delafossite PdCoO₂ (space group R3̄m, #166), ε_[0001] = -1%, uniaxial | PBEsol | DOS within ~0.2 eV of EF 0.158 states/eV per atom | mean Fermi velocity ⟨vF⟩ 5.381 10⁵ m/s | E_strained − E_unstrained 1.590 meV atom⁻¹ | applied uniaxial stress (σ > 0 for tension) -4.820 GPa
LiNbO3-type LiTaO₃ | AM05 | energy per atom referenced to the Cmcm structure -173.1 meV atom⁻¹